{"formula": "Sc6InN7", "sg": "R-3m", "case": "+3% biaxial strain in the (0001) plane", "xc": "MACE-MPA-0 (machine-learned potential)", "mean atomic volume [A^3/atom]": 12.3}
{"formula": "GeCO4", "sg": "P2", "xc": "SevenNet-0 (machine-learned potential)", "mean atomic volume [A^3/atom]": 10.6}